Simulation summary

When vacancy-mediated migration of Y in RuTi (space group No. 221) (substituting for Ti, as a complex with a vacant Ti site) is calculated with optB86b-vdW on r2SCAN geometries (remark: the same calculation in r2SCAN missed its lab check; an upper bound), the activation energy of diffusion at a fixed vacancy concentration is 2.40 eV.
We ran optB86b-vdW on r2SCAN geometries on Al migration by the vacancy mechanism in ZrSi2 (space group Cmcm) (on Si's site, paired with a vacancy of Si, axes c < a < b) (remark: the same calculation in r2SCAN missed its lab check) and found that its activation energy of diffusion at a fixed vacancy concentration is 1.20 eV.
When Ge migration by the vacancy mechanism in WSi2 (space group I4/mmm) (on Si's site, paired with a vacancy of Si) is calculated with optB86b-vdW on r2SCAN geometries (remark: the same calculation in r2SCAN missed its lab check; may not be converged with the cell's size), the activation energy of diffusion at a fixed vacancy concentration is 0.54 eV.
We ran RPBE on r2SCAN geometries on Re migration by the vacancy mechanism in Mo3Si (space group Pm-3n) (on Mo's site, paired with a vacancy of Mo) (remark: the same calculation in r2SCAN missed its lab check) and found that its activation energy of diffusion at a fixed vacancy concentration is 2.66 eV.
We ran optB86b-vdW on r2SCAN geometries on vacancy-mediated migration of Be in Mo$_2$C (space group No. 60) (substituting for Mo, with an Mo vacancy partner, cell setting a < c < b) (remark: the same calculation in r2SCAN missed its lab check) and found that its activation energy of diffusion at a fixed vacancy concentration is 2.06 eV.
When vacancy-mediated migration of Y in HfN (space group No. 225) (substituting for Hf, as a complex with a vacant Hf site) is calculated with PBEsol on r2SCAN geometries (remark: the same calculation in r2SCAN missed its lab check), the activation energy of diffusion at a fixed vacancy concentration is 4.80 eV.
When vacancy-mediated migration of Ca in TiSi (space group No. 62) (on the Si site, paired with a V_Si, axes b < c < a) is calculated with PBEsol on r2SCAN geometries (remark: the same calculation in r2SCAN missed its lab check), the activation energy of diffusion at a fixed vacancy concentration is 1.14 eV.
When vacancy-mediated migration of Y in Ni$_2$Al$_3$ (space group No. 164) (substituting for Al, as a complex with a vacant Al site) is calculated with PBEsol on r2SCAN geometries (remark: the same calculation in r2SCAN missed its lab check), the activation energy of diffusion at a fixed vacancy concentration is 0.38 eV.
We ran PBEsol on r2SCAN geometries on vacancy-mediated migration of Co in Ru$_2$Al$_3$ (space group No. 139) (substituting for Al, as a complex with a vacant Al site) (remark: the same calculation in r2SCAN missed its lab check; an upper bound) and found that its activation energy of diffusion at a fixed vacancy concentration is 0.74 eV.
We ran PBEsol on r2SCAN geometries on vacancy-mediated migration of Re in VN (space group No. 187) (V-site substitutional–vacancy pair, vacancy also on the V site) (remark: the same calculation in r2SCAN missed its lab check) and found that its activation energy of diffusion at a fixed vacancy concentration is 2.54 eV.
When vacancy-mediated migration of Ca in V$_2$AlC (space group No. 194) (substituting for Al, as a complex with a vacant Al site) is calculated with r2SCAN meta-GGA (remark: this method missed its lab check; an upper bound), the activation energy of diffusion at a fixed vacancy concentration is 0.61 eV.
When vacancy-mediated migration of Mo in AuAl$_2$ (space group No. 225) (substituting for Al, as a complex with a vacant Al site) is calculated with optB86b-vdW on r2SCAN geometries (remark: the same calculation in r2SCAN missed its lab check; may not be converged with the cell's size; a moment differs between the k-meshes), the activation energy of diffusion at a fixed vacancy concentration is 1.11 eV.
When vacancy-mediated migration of Nb in ScAl (space group No. 221) (substituting for Al, as a complex with a vacant Al site) is calculated with PBEsol on r2SCAN geometries (remark: the same calculation in r2SCAN missed its lab check; the whole cell distorts, so it may depend on the cell's size; an upper bound), the activation energy of diffusion at a fixed vacancy concentration is 2.90 eV.
We ran optB86b-vdW on r2SCAN geometries on vacancy-mediated migration of W in PtAl$_2$ (space group No. 225) (substituting for Al, as a complex with a vacant Al site) (remark: the same calculation in r2SCAN missed its lab check) and found that its activation energy of diffusion at a fixed vacancy concentration is 1.53 eV.
We ran RPBE on r2SCAN geometries on vacancy-mediated migration of Zn in Pd$_2$Si (space group No. 189) (substituting for Pd, as a complex with a vacant Pd site) (remark: the same calculation in r2SCAN missed its lab check) and found that its activation energy of diffusion at a fixed vacancy concentration is 0.92 eV.
We ran RPBE on r2SCAN geometries on Ti migration by the vacancy mechanism in Nb2N (space group P-31m) (on Nb's site, paired with a vacancy of Nb) (remark: the same calculation in r2SCAN missed its lab check) and found that its activation energy of diffusion at a fixed vacancy concentration is 3.01 eV.
When Bi migration by the vacancy mechanism in TaC (space group Fm-3m) (on Ta's site, paired with a vacancy of Ta) is calculated with optB86b-vdW on r2SCAN geometries (remark: the same calculation in r2SCAN missed its lab check; a saddle isn't fully relaxed), the activation energy of diffusion at a fixed vacancy concentration is 4.89 eV.
When vacancy-mediated migration of Mn in Mo$_3$Al (space group No. 223) (substituting for Mo, as a complex with a vacant Mo site) is calculated with optB86b-vdW on r2SCAN geometries (remark: the same calculation in r2SCAN missed its lab check; an upper bound), the activation energy of diffusion at a fixed vacancy concentration is 2.85 eV.
When vacancy-mediated migration of Ge in RuAl (space group No. 221) (starting from Ge_Ru + V_Ru, lowest-energy pair with Ge moved to the Al site) is calculated with PBEsol on r2SCAN geometries (remark: the same calculation in r2SCAN missed its lab check; an upper bound), the activation energy of diffusion at a fixed vacancy concentration is 1.79 eV.
We ran r2SCAN meta-GGA on vacancy-mediated migration of In in NbB$_2$ (space group No. 191) (substituting for Nb, as a complex with a vacant Nb site) (remark: this method missed its lab check; the ideal crystal is unstable in this method) and found that its activation energy of diffusion at a fixed vacancy concentration is 5.42 eV.
When vacancy-mediated migration of Pt in OsAl (space group No. 221) (substituting for Al, as a complex with a vacant Al site) is calculated with RPBE on r2SCAN geometries (remark: the same calculation in r2SCAN missed its lab check; a lower, disordered structure isn't counted; an upper bound), the activation energy of diffusion at a fixed vacancy concentration is 3.32 eV.
We ran optB86b-vdW on r2SCAN geometries on vacancy-mediated migration of Ti in NiSi$_2$ (space group No. 225) (substituting for Ni, as a complex with a vacant Ni site) (remark: the same calculation in r2SCAN missed its lab check; an upper bound) and found that its activation energy of diffusion at a fixed vacancy concentration is 1.29 eV.
We ran RPBE on r2SCAN geometries on vacancy-mediated migration of Zn in W$_2$C (space group No. 162) (substituting for W, as a complex with a vacant W site) (remark: the same calculation in r2SCAN missed its lab check) and found that its activation energy of diffusion at a fixed vacancy concentration is 2.71 eV.
When vacancy-mediated migration of W in ZrC (space group No. 225) (substituting for Zr, as a complex with a vacant Zr site) is calculated with RPBE on r2SCAN geometries (remark: the same calculation in r2SCAN missed its lab check; a lower path may be missing), the activation energy of diffusion at a fixed vacancy concentration is 5.00 eV.
When V migration by the vacancy mechanism in HfB2 (space group P6/mmm) (on Hf's site, paired with a vacancy of Hf) is calculated with PBEsol on r2SCAN geometries (remark: the same calculation in r2SCAN missed its lab check; may not be converged with the cell's size), the activation energy of diffusion at a fixed vacancy concentration is 5.87 eV.
We ran PBEsol on r2SCAN geometries on vacancy-mediated migration of Pd in NbC (space group No. 225) (substituting for Nb, as a complex with a vacant Nb site) (remark: the same calculation in r2SCAN missed its lab check; the ideal crystal is unstable in this method) and found that its activation energy of diffusion at a fixed vacancy concentration is 3.95 eV.
We ran r2SCAN meta-GGA on Hf migration by the vacancy mechanism in Ti2AlN (space group P63/mmc) (on Al's site, paired with a vacancy of Al) (remark: this method missed its lab check; an upper bound) and found that its activation energy of diffusion at a fixed vacancy concentration is 0.85 eV.
We ran PBEsol on r2SCAN geometries on vacancy-mediated migration of Li in MoP (space group No. 187) (substituting for Mo, as a complex with a vacant Mo site) (remark: the same calculation in r2SCAN missed its lab check; a structure wasn't relaxed in its final electronic state; a saddle isn't fully relaxed) and found that its activation energy of diffusion at a fixed vacancy concentration is 3.96 eV.
We ran RPBE on r2SCAN geometries on vacancy-mediated migration of Nb in IrAl (space group No. 221) (substituting for Al, as a complex with a vacant Al site) (remark: the same calculation in r2SCAN missed its lab check; may not be converged with the cell's size) and found that its activation energy of diffusion at a fixed vacancy concentration is 2.99 eV.
We ran r2SCAN meta-GGA on vacancy-mediated migration of Cd in Ti$_3$SiC$_2$ (space group No. 194) (substituting for Si, as a complex with a vacant Si site) (remark: this method missed its lab check) and found that its activation energy of diffusion at a fixed vacancy concentration is 0.84 eV.
We ran optB86b-vdW on r2SCAN geometries on La migration by the vacancy mechanism in MoN (space group Pnma) (on Mo's site, paired with a vacancy of Mo, axes b < c < a) (remark: the same calculation in r2SCAN missed its lab check; the perfect host can distort, which makes this less sure; a structure wasn't relaxed in its final electronic state) and found that its activation energy of diffusion at a fixed vacancy concentration is 2.02 eV.
When Au migration by the vacancy mechanism in RuSi (space group Pm-3m) (on Si's site, paired with a vacancy of Si) is calculated with PBEsol on r2SCAN geometries (remark: the same calculation in r2SCAN missed its lab check; may not be converged with the cell's size), the activation energy of diffusion at a fixed vacancy concentration is 2.44 eV.